Simulation summary

Task: estimate the DFT-HSE06 result for Pd on Ga's site in beta-Ga2O3 (space group C2/m) (charge -1, spin 1, on the Ga site with 6 O at a mean 2.00 Å, about Cs symmetry, nucleus: O with 2 Ga at 1.80 to 1.89 Å and 1 Pd at 2.16 Å, 2.16 Å from the atom with the most spin, mean of 2 alike).
Answer: integrated p spin density inside the atomic PAW sphere 0.084 electrons

Task: estimate the rev-vdW-DF2 result for AlH(CH3)2 adsorbed on Al/Sc-terminated Al3Sc(111) precovered with 4.3 N(CH3)2 per nm² (1.16 nm² cell) (remark: this method missed its lab check on clean surfaces).
Answer: adsorbate binding energy (negative = attractive) -1.55 eV

Task: estimate the DD-PBE0 on HSE06 geometries result for a carbon-for-oxygen substitution next to a strontium-for-zirconium substitution in monoclinic ZrO₂ (space group P2₁/c) (charge -1, spin 1/2, on the O site with 3 Zr at a mean 2.09 Å, about C1 symmetry, nucleus: Zr with 7 O at 2.05 to 2.27 Å, 3.13 Å from the atom with the most spin) (remark: the isotropic part lacks core polarization).
Answer: b(⁹¹Zr) (axial hf coupling, A∥ = a + 2b) -2.08 MHz

Task: estimate the HSE06 on r²SCAN geometries result for an O atom (bonded to 1 In and 3 Ga; to 3 Ga without the defect; 3.89 Å from the defect) at an O vacancy (charge +2; the missing O was bonded to 1 In, 1 Ga and 1 Zn; nearest metals Ga at 2.0 Å, Zn at 2.3 Å, In at 2.8 Å, Ga at 3.1 Å and Zn at 3.1 Å) in amorphous indium gallium zinc oxide with an atomic ratio of In:Ga:Zn = 1:4:1 (remark: such values missed their lab check; a learned potential made the glass; includes a lasting rearrangement of the glass; the sign means little, as η is near 1).
Answer: nuclear quadrupole coupling constant C_Q of ¹⁷O -4.51 MHz

Q: What does HSE06-D3(BJ)//r²SCAN+rVV10 give for the reaction Al-O-H* + Hf(NMe2)4 → Al-O-Hf(NMe2)3* + HNMe2 (next cycle's ligand exchange; following O-H* + AlMe3 → O-AlMe2* + CH4 and then O-AlMe2* + H2O → O-AlMe(OH)* + CH4 and then O-AlMe(OH)* + H2O → O-Al(OH)2* + CH4; the grafted Al is bonded to one O and one OH of the surface) on α-cristobalite SiO2(101) with 4.9 single silanols per nm² (1.63 nm² cell) (remark: r2SCAN+rVV10 missed its lab check on barriers; a barrierless path may exist; a higher saddle may lie on the way; a lower path may exist; other bonds change too; the path ends above the lowest product, and the step's own rise may be far lower; the starting surface has a lower form)?
A: The ΔE‡_overall, largest rise from any state to a subsequent one, desorption step included is 1.54 eV.

Q: What does rev-vdW-DF2 give for the band of the bend of OH bonded to two Hf (mixed with the symmetric Hf-O stretch of OH bonded to two Hf; the 5th highest in wavenumber of 5 such; 2 modes per cell) at the reacting site before the step O-H* + MoO2Cl2 → O-MoO2Cl* + HCl on amorphous HfO₂ slab bearing 6.7 OH per square nanometer of surface (cell area 1.2 nm²) (remark: not checked against measurements; one small patch, and a learned potential made the glass; less sure, as it couples to atoms that were held)?
A: The per-cell infrared absorption intensity for light polarized normal to the surface is 22 km/mol.

Task: estimate the r²SCAN+rVV10 result for B₂H₆ adsorbate on the (110) face of fluorinated rutile SnO₂, 4.7 terminal F/nm² and 4.7 bridging F/nm² (coverage 0.78 per nm², reacted: split into B2H5 (on F) and H (on F), 1 B-H bond opened) (remark: not checked against measurements; electrons probably enter the slab's conduction band, so it's sensitive to the cell and method; depends on the slab's thickness; other products may be lower).
Answer: adsorption energy of the reacted state relative to the gas-phase molecule (negative if exothermic) -1.20 eV

Task: estimate the r²SCAN ΔSCF on r²SCAN+rVV10 geometries result for a surface Ni atom (bonded to 4 Si, and to 2 C of the adsorbate; 0.1 Å above the adsorbate-free surface's top heavy atom) beside intact adsorbed RuCp2 on bare Pnma-NiSi(010) (shortest cell edge along b) (surface coverage 0.89 nm⁻²) (remark: its lab check passed, but had no case like this; the thin slab distorts; the surface is metastable, as it has a lower form; partly dissociated, with a bond stretched by over 18%).
Answer: binding energy offset of the nickel 2p3/2 photoemission peak from the substrate's own peak -0.74 eV, initial-state term of ΔEB(Ni 2p3/2) relative to the substrate line -0.73 eV and relaxation contribution to the Ni 2p3/2 chemical shift with respect to the substrate peak -0.01 eV

Task: estimate the HSE06 on r²SCAN+rVV10 geometries result for polar Pca2₁ ZrO₂ with cation-site fractions of 6.25% La and 6.25% Nb (coherent with the (001) plane of the polar phase at +2% biaxial strain, in its own most stable orientation, one SQS supercell (Zr₂₈La₂Nb₂O₆₄)) (remark: not checked against measurements).
Answer: highest occupied electronic level measured from that of the polar Pca2_1 film, with energies lined up at the anions 0.00 eV and conduction band edge relative to that of the polar Pca21 film, with levels aligned at the anions 0.01 eV

Task: estimate the r²SCAN+rVV10 result for polar Pca2₁ Hf₀.₅Zr₀.₅O₂ with cation-site fractions of 3.12% Sr and 3.12% W (cell and ions relaxed to zero stress, single Hf₁₅Zr₁₅SrWO₆₄ SQS cell, single-domain state, 1 along the long axis, 3 along P measured from the fluorite phase) (remark: not checked against measurements).
Answer: piezoelectric coefficient e33 -1.69 C/m², piezoelectric coefficient e31 -2.17 C/m², piezoelectric coefficient e32 -1.75 C/m², piezoelectric coefficient e15 -0.30 C/m² and piezoelectric coefficient e24 0.69 C/m²

Q: What does DFT-r2SCAN give for an O atom (bonded to 3 Ga; 3.26 Å from the defect) at an O vacancy holding two H (charge +2; as one H on metal and a hydroxyl; the missing O was bonded to 2 Ga and 1 Zn; nearest metals Ga at 1.7 Å, Zn at 2.1 Å, Ga at 2.9 Å, Ga at 3.1 Å and Zn at 3.3 Å) in amorphous In-Ga-Zn oxide (In:Ga:Zn = 1:2:1) (remark: not checked against measurements; a learned potential made the glass; includes a lasting rearrangement of the glass; without the cell's charged background, about 0.2 eV higher per unit of positive charge; with the core hole its sign may differ)?
A: The initial-state chemical shift of the O 1s binding energy from its mean in the defect-free film is 0.49 eV and the initial-state O 1s core-level shift (CLS) from the same atom's binding energy in the pristine structure is 0.25 eV.

Q: What does PBEsol on rescaled r²SCAN geometries give for phosphorus in an interstitial position in Ti₂N (space group P4₂/mnm) (ground-state site, P displaces host N from its site, 6-fold Ti coordination, ejected N off the lattice, P from gaseous P2) (remark: not checked against measurements; the lowest interstitial has a host atom off its site, which may take a high barrier to reach; in the undisturbed crystal it would dissolve less, bind to vacancies more strongly and perhaps move faster)?
A: The E_sol (no ZPE) is -0.47 eV and the ΔE_sol (with r2SCAN ZPE correction) is -0.41 eV.

Task: estimate the r²SCAN+rVV10 result for polar orthorhombic (Pca21) ZrO2 with Ba on 6.25% of the cation sites and W on 6.25% of the cation sites (stress-free, one quasi-random Zr28Ba2W2O64 cell, uniform polarization reversal with oxygen crossing the cation planes, through Pbcm).
Answer: VTS per cation 34.17 Å^3 and calculated bandgap energy (at the transition state) 2.75 eV

Task: estimate the transition-state theory with Eckart tunneling on ωB97M-V//ωB97X-D3(BJ) result for the gas-phase protolysis Ni(CH2CHCH2)Cp + CH3SH → Ni(CH2CHCH2)(CH3S) + CpH (remark: this method missed its lab check on rates; part of the path wasn't followed, so the barrier may be higher).
Answer: log10 per-collision reaction probability (HPL, 100 °C) -14.7, log10 per-collision reaction probability (HPL, 200 °C) -12.7, log10 per-collision reaction probability (HPL, 300 °C) -11.4 and log10 per-collision reaction probability (HPL, 400 °C) -10.5

Task: estimate the DD-PBE0 on HSE06 geometries result for an iridium-for-indium substitution in bixbyite In₂O₃ (space group Ia-3) (charge +2, spin 1, on the In site with 6 O at a mean 2.18 Å, about Ci symmetry, nucleus: O with 4 In at 2.10 to 2.28 Å, 4.01 Å from the atom with the most spin, mean of 2 alike).
Answer: ¹⁷O isotropic hyperfine coupling constant -3.62 MHz, ¹⁷O anisotropic hfi parameter (A∥ − a)/2 -1.26 MHz, CQ(¹⁷O) -1.55 MHz and site spin magnetisation (Voronoi-cell integration) 0.026 electrons

Q: What does LDA on r²SCAN+rVV10 geometries give for the 6-cation-layer unsupported (101) slab of anatase TiO₂ (space group I41/amd) (2 × 1 lateral supercell, no passivation, Ta_Ti ×1 and N_O ×1 per 39 Å² cell, dopants in the second cation plane) (remark: the same calculation in r2SCAN+rVV10 missed its lab check)?
A: The Ta dopant segregation energy from the center of the film (negative favors segregation) is -0.107 eV per Ta.

Task: estimate the HSE06 ΔSCF on r²SCAN+rVV10 geometries result for an O atom (bonded to 2 H, and to Ga of the surface) of intact adsorbed H2O on clean In₀.₅Ga₀.₅As(110) surface (surface coverage 0.69 nm⁻²) (remark: not checked against measurements; the alloy is an ordered stand-in).
Answer: O 1s chemical shift referenced to the oxygen atom bonded to 2 H in the free H₂O molecule -1.41 eV

Q: What does DFT-r2SCAN give for an O atom (bonded to 3 Ga; 3.21 Å from the defect) at an O vacancy with one H 2.2 Å away (charge -1; as H on metal; the missing O was bonded to 2 Ga and 1 Zn; the metals nearest to the vacant site are Ga at 1.4 Å, Ga at 1.6 Å, Zn at 2.4 Å, Ga at 2.7 Å and Zn at 3.1 Å) in amorphous ternary oxide containing gallium and zinc in a mole ratio of 5 to 1 (remark: not checked against measurements; a learned potential made the glass; metals trap two of the electrons; without the cell's charged background, about 0.2 eV higher per unit of positive charge; with the core hole its sign may differ)?
A: The initial-state chemical shift of the O 1s binding energy from its mean in the defect-free film is 0.01 eV and the initial-state O 1s core-level shift (CLS) from the same atom's binding energy in the pristine structure is -0.29 eV.

Task: estimate the transition-state theory on r²SCAN+rVV10 result for the reaction OMe* → H2C=O* + H* (ligand's decomposition on a metal; following MeOH → OMe* + H) on clean cobalt (0001) surface (0.84 nm² surface cell).
Answer: lg(k/s⁻¹) at 100 °C 2.3, lg(k/s⁻¹) at 200 °C 4.5, lg(k/s⁻¹) at 300 °C 6.0 and lg(k/s⁻¹) at 400 °C 7.0

Q: What does a mean-field microkinetic model on r²SCAN+rVV10//rev-vdW-DF2 (worse than guessing on published processes) give for thermal ALD of CuAl on Al/Cu-terminated η2-CuAl(001) (axes b < c < a) from [CuCl]3, then Al(CH3)3, then H2 (doses: 10 Pa for 2 s then 100 Pa for 10 s then 100 Pa for 10 s, with 5 s purges) (remark: this model missed its lab check; growth may be false or begin too cold, as the functionals may put it too far downhill; growth from the precursor alone may be false; saturation is unsure, as dense layers rebuild the surface; self-limited growth, off the film's composition)?
A: The net Al deposition per ALD cycle at 100 °C is 0.00 atoms/nm², the net Cu deposition per ALD cycle at 100 °C is 11 atoms/nm², the net Al deposition per ALD cycle at 200 °C is 0.00 atoms/nm² and the net Cu deposition per ALD cycle at 200 °C is 10 atoms/nm².

Q: What does r²SCAN+rVV10 give for a free-standing Hf₀.₅Zr₀.₅O₂ slab (parent phase: polar orthorhombic Pca21, orientation: (111), cation layers: 6) (polar axis c, Hf and Zr in alternate planes, with 1 × (OH⁻ added on the positive face and H⁺ added on the negative face), doped with 2 N for O and 1 O vacancy per 45 Å² cell, dopants in the outermost cation layer at the polarization's positive face) (remark: not checked against measurements; includes a lasting rearrangement of the host; sensitive to the arrangement of H)?
A: The doping-induced change in the vacuum level difference (positive polar surface minus negative polar surface) is -0.29 eV.

Q: What does rev-vdW-DF2 give for the elementary step cyclo[C(CF₃)CHC(CF₃)OSiO]* → SiOC(CF₃)(CHC(CF₃)(O))* on the Cu(111) surface (remark: not checked against measurements)?
A: The reaction energy with each species adsorbed separately is 0.92 eV.

Q: What does PBEsol ΔSCF on r²SCAN+rVV10 geometries give for a Hf atom (bonded to 4 N, and to N of the surface) of intact adsorbed Hf(NEtMe)4 on clean TiN(100) surface (surface coverage 0.56 nm⁻²) (remark: not checked against measurements; less sure for a transition metal in a compound)?
A: The core-level Hf 4f7/2 binding-energy shift (relative to Hf bonded to 4 N in gaseous Hf(NEtMe)4, after adding the adsorbate-free surface's work function) is -1.13 eV.

Task: estimate the DFT-r2SCAN result for a Ga atom (bonded to 4 O; 3.22 Å from the defect) at an O vacancy holding one H (charge +1; as H on metal; the missing O was bonded to 1 In and 2 Ga; nearest metals Ga at 1.7 Å, In at 2.1 Å, Ga at 2.3 Å, Ga at 3.2 Å and Ga at 3.4 Å) in amorphous ternary oxide containing indium and gallium in a mole ratio of 1 to 5 (remark: such values missed their lab check; a learned potential made the glass).
Answer: ⁷¹Ga quadrupole coupling constant (C_Q) -6.5 MHz and quadrupole asymmetry parameter η 0.38